Calculated properties

When interstitial H (charge -1; 3.0 Å into the amorphous SiO2 from the interface; nearest its centre are H at 0.0 Å, Si at 1.5 Å and O at 2.4 Å) in a stack of amorphous HfO2 film on amorphous SiO2 is calculated with PBEsol on HSE06 geometries (remark: atoms' shifts narrowly missed their lab check; one small model of the interface; includes a wider rearrangement of the stack), the defect-induced initial-state ΔE_B(Si 2p) for one atom at a distance of 3.0 Å from the defect center is -0.84 eV, the defect-induced initial-state ΔE_B(O 1s) for one atom at a distance of 3.2 Å from the defect center is -0.17 eV, the defect-induced initial-state O 1s binding-energy shift for one atom 3.3 Å from the defect center (lower-valued of 2 site types at that distance) is -0.06 eV, the defect-induced O 1s BE shift without final-state effects (one atom 3.3 Å from the defect center, higher signed value of the 2 site types there) is 0.05 eV, the defect-induced initial-state ΔE_B(Si 2p) for one atom at a distance of 3.3 Å from the defect center is -0.08 eV and the defect-induced initial-state ΔE_B(O 1s) for one atom at a distance of 3.5 Å from the defect center is -0.27 eV.

We ran r2SCAN+rVV10 on one Li atom on free-standing pristine graphene, at 4% biaxial tension (remark: not checked against measurements) and found that its barrier to cross the sheet from its landing position is 5.84 eV.

When the surface reaction N2H4(ads) + Br(ads) → NH2NH(ads) + HBr(ads) on Mo(110) bearing 5.3 preadsorbed Br per nm² (1.12 nm² cell) is calculated with optB88-vdW//rev-vdW-DF2 (remark: the same calculation in rev-vdW-DF2 missed its lab check on clean surfaces' barriers; the layer rearranges into a higher form than its reference, and a lower one may exist; a lower minimum lies just before the saddle), the E_a relative to separately adsorbed reactants is 1.78 eV.

When a surface Al atom (bonded to 9 Al, and to O of the adsorbate; 0.1 Å above the adsorbate-free surface's top heavy atom; one of 3 alike) beside adsorbed atomic O on bare Al(111) (coverage 0.91 per nm²) is calculated with r2SCAN ΔSCF on r2SCAN+rVV10 geometries (remark: its lab check passed, but had no case like this), the E_B(Al 2p3/2) (E_F = 0, calibrated to one experimental line) is 73.13 eV, the ΔE_B(Al 2p3/2) relative to the substrate line is 0.48 eV, the Al 2p3/2 BE shift from the substrate line (initial-state part only) is 0.39 eV and the final-state term of ΔE_B(Al 2p3/2) relative to the substrate peak is 0.09 eV.

When the aqueous oxidation of the Si-H bond of Si(SiH3)(CH3)(OH)-H (a cluster model of silicon with carbon) by HO2⁻ (3 further explicit waters, etchant at 1 mol/L, multistep oxidation) is calculated with ωB97M-V/SMD//B3LYP-D4 (remark: this method missed its lab check; the change with temperature is unreliable), the effective activation Gibbs energy at 80 °C (maximum rise above the lowest preceding minimum, reactants included) is 70.8 kJ mol⁻¹ and the per-bond log10 TST rate (rate in s⁻¹) for 1 M etchant at T = 80 °C is 2.4.

We ran PBE0-D3(BJ)//ωB97X-D3(BJ) on electron-impact dissociative attachment of RuI2(CO)3 gas forming RuI(CO)3 and I⁻ (remark: not checked against measurements) and found that its 0 K thermochemical threshold energy is -0.95 eV.

When polar orthorhombic Hf0.5Zr0.5O2 (space group 29) with a cation-site Ge fraction of 6.25% ((001) film at +2% biaxial strain, one quasi-random Hf15Zr15Ge2O64 cell, uniform polarization reversal through the tetragonal structure) is calculated with HSE06 on r2SCAN+rVV10 geometries (remark: not checked against measurements; the path passes a structure below both polar states; the tetragonal structure is distorted), the ferroelectric switching energy barrier is 7.1 meV per formula unit.

We ran r2SCAN+rVV10//rev-vdW-DF2 on the reaction AlH(CH3)2F* → AlH(CH3)2* + F* on Al-terminated Al3Ti(110) (remark: the same calculation in rev-vdW-DF2 missed its lab check) and found that its intrinsic activation energy of the surface step, from the adsorbed reactant is 0.39 eV.

When CNH2* on Al-terminated Al3Ta(110) is calculated with optB88-vdW//rev-vdW-DF2 (remark: the same calculation in rev-vdW-DF2 missed its lab check), the formation energy taking CH4(g), NH3(g) and H2(g) as reference states is 1.99 eV.

When anatase TiO2 with 1 Er for Ti and 1 F for O in 8 formula units (lowest arrangement found, stress-free, space group Cmm2) is calculated with DD-PBE0 on r2SCAN+rVV10 geometries (remark: not checked against measurements; 4f levels left out), the calculated band-gap energy is 3.7 eV.

When V_O with added H near the a-Al2O3/a-InGaZnO4 interface (2.0 Å into the amorphous Al2O3 from interface 2) is calculated with DFT-HSE06 (remark: one site in one model; the passivant doesn't stay bonded at the defect; this method missed its lab check), the Fermi-contact term A_iso for Al-27, atom of highest spin density, q = +2 is 851.6 MHz.

We ran HSE06 on r2SCAN+rVV10 geometries on a free-standing HfO2 slab (parent phase: monoclinic P21/c, orientation: (010), cation layers: 6) (with 4 H2O taken up on each face per 26 Å² cell) (remark: not checked against measurements; some molecules are loosely bound and turn easily; sensitive to the arrangement of H; the k-mesh can miss a band edge) and found that its two-surface average ionization energy (IE) is 6.45 eV, its average electron affinity (EA) of the top and bottom surfaces is 0.92 eV and its calculated band-gap energy (counting any surface states) is 5.5 eV.

We ran LAK on D022 TaGa3 (r2SCAN structure) and found that its ballistic conductance per unit area across the (001) plane is 0.172 ×10¹⁵ S/m², its ballistic conductance per unit area across the (100) plane is 0.154 ×10¹⁵ S/m², its ballistic conductance per unit area across the (110) plane is 0.151 ×10¹⁵ S/m², its ballistic conductance per unit area across the (101) plane is 0.160 ×10¹⁵ S/m² and its ballistic conductance per unit area across the (111) plane is 0.155 ×10¹⁵ S/m².

When GeCl4 on NH-covered TiN(111) (θ = 1 ML NH, next-layer N sites) (coverage 1.08 per nm², intact) is calculated with r2SCAN+rVV10 (remark: an idealized termination; at best metastable, as a reacted form is lower in r2SCAN+rVV10), the energy cost of deforming the surface to its adsorbed geometry is 0.03 eV, the E(adsorbate in adsorbed geometry) − E(relaxed free adsorbate) is 0.31 eV, the interaction energy of the deformed adsorbate and surface is -0.99 eV, the nonlocal dispersion contribution to the adsorption energy is -0.33 eV, the ΔZPVE upon adsorption is -0.03 eV and the harmonic wavenumber of the highest-frequency adsorbate mode is 394 1/cm.

When an O atom (bonded to 1 In and 2 Ga; 3.40 Å from the defect) at interstitial H (charge -1; as H on metal; nearest metals Ga at 1.7 Å, Zn at 1.8 Å, Zn at 2.7 Å, Ga at 3.0 Å and Ga at 3.1 Å) in a-InGaZnO (In:Ga:Zn = 2:2:1) is calculated with LAK on r2SCAN geometries (remark: such values missed their lab check; a learned potential made the glass; usually not the lowest form at this charge), the ¹⁷O C_Q is -5.42 MHz.

When the gas-phase dissociation GaMe2(NSi2H6) → GaMe2 + NSi2H6 is calculated with ωB97M-V//ωB97X-D3(BJ) (remark: not checked against measurements), the bond dissociation energy at 0 K is 4.29 eV.

We ran HSE06 on r2SCAN+rVV10 geometries on polar orthorhombic (Pca21) HfO2 with Sr on 3.12% of the cation sites and compensating vacancies on 1.56% of the O sites (clamped to the polar phase's (111) plane at 0% biaxial strain, in its own lowest orientation, one quasi-random Hf31SrO63 cell) (remark: not checked against measurements) and found that its highest occupied energy level vs. that of the ferroelectric Pca2_1 film, aligned on the anions is 0.00 eV and its CBO with respect to the polar Pca21 film, aligned at the anions is 0.00 eV.

When an In atom (neighbours O at 2.06, 2.10, 2.13, 2.18 and 2.21 Å; nearest metal Zn at 3.09 Å; 2.35 Å from the defect) at an O vacancy (charge +1; the missing O was bonded to 2 In, 1 Ga and 1 Zn; nearest metals Zn at 2.2 Å, In at 2.3 Å, In at 2.3 Å, Ga at 2.5 Å and Zn at 3.3 Å) in InGaZnO4 in the amorphous state is calculated with HSE06 on r2SCAN geometries (remark: a learned potential made the glass; the structure isn't a minimum in HSE06; it may ionize in a larger cell; this form is never the stable one in HSE06), the atomic s spin population ρ_s in the PAW sphere is 0.004 electrons, the α minus β p-electron population in the atom's PAW sphere is -0.001 electrons and the d-orbital spin population in the atom's PAW sphere is 0.000 electrons.

We ran r2SCAN+rVV10 on a zero-bias (short-circuit) capacitor with W(110) contacts on both sides of a P21/c Hf0.5Zr0.5O2(001) layer (8 cation planes thick, ordered alloy, clamped to the polar phase's lattice, twofold axis a along the polar phase's long axis, bcc W strained to fit the film, abrupt single-domain model) (remark: not checked against measurements) and found that its ΔE vs. the same capacitor with a polar film is 4 meV per formula unit and its part of the energy relative to the polar capacitor that comes from the two interfaces and the field is 0.37 J/m².

We ran ωB97X-D3(BJ) on the transition state for gas-phase oxidative addition of CH3OH to PtCl2(CO)2 to give PtH(CH3O)Cl2(CO)2 (singlet path) and found that its breaking O–H bond length is 1.45 angstrom, its O–H Mayer BO (bond being broken) is 0.29, its forming Pt–O bond length is 2.04 angstrom, its Mayer bond order of the developing platinum–oxygen bond is 0.59, its forming Pt–H bond length is 1.62 angstrom and its Mayer bond order of the developing platinum–hydrogen bond is 0.58.

When GaN in the NaCl (B1) structure containing 50% scandium on the metal sites (stress-free, one quasi-random Ga24Sc24N48 cell) is calculated with DFT-PBEsol (remark: the same calculation in r2SCAN+rVV10 missed its lab check), the energy relative to the wurtzite phase is 59.1 meV per formula unit.

We ran DFT-r2SCAN on V_Ta-mediated W_Ta diffusion in Ta4N3 (I4/mmm) (an ordered alloy) (remark: not checked against measurements; a lower path may be missing; activation energies built on it missed their lab check) and found that its migration energy in the (001) plane is 4.09 eV, its upper bound on the migration barrier for three-dimensional diffusion is 5.56 eV and its peak energy of the highest impurity–vacancy exchange step, measured from the most strongly bound impurity–vacancy pair is 3.68 eV.

When an O atom (bonded to 3 Ga; 2.63 Å from the defect) at interstitial H (charge +1; as a hydroxyl; nearest metals Ga at 2.4 Å, Ga at 2.5 Å, Ga at 2.7 Å, Ga at 3.1 Å and Ga at 3.3 Å) in amorphous Ga2O3 is calculated with HSE06 on r2SCAN geometries (remark: such values missed their lab check; a learned potential made the glass; includes a lasting rearrangement of the glass), the ¹⁷O C_Q is 5.79 MHz.

When Mo(CO)6 adsorbed on a full inhibitor layer of butanoic acid (bound by nPrCOOH + OH* → C4H7O2* + H2O; 4.5 per nm²) on amorphous Al2O3 with 7.2 OH per nm² (1.11 nm² cell, gas at 10 Pa) is calculated with transition-state theory on ωB97M-V//r2SCAN+rVV10 (remark: not checked against measurements; one patch of a glass that a learned potential made; the slab has a lower form; with estimated vibrations), the log10(equilibrium coverage) of the molecularly adsorbed species at 250 °C, as a fraction of sites and with reactions neglected is -8.2.